Simulation summary

| compound | system | functional | remark | calculated Δ(E$_{C}$ − E$_{V}$) of the pristine host with the same density n of jellium-compensated electrons [eV] | optical mass of the pristine host at the same free-electron density with compensating jellium [m_0] | unscreened free-carrier plasma energy of the undoped crystal with as many electrons and a uniform neutralising background [eV] |
|---|---|---|---|---|---|---|
| HfS$_{2}$ (P-3m1) with 5.56% of the S sites occupied by Br (1.7×10²¹ cm⁻³) | bulk layered crystal, periodic array of neutral dopants, at the undoped r2SCAN+rVV10 lattice, no spin-orbit coupling | HSE06 on r²SCAN+rVV10 geometries | this method missed its lab check | -0.016 | 0.666 | 1.85 |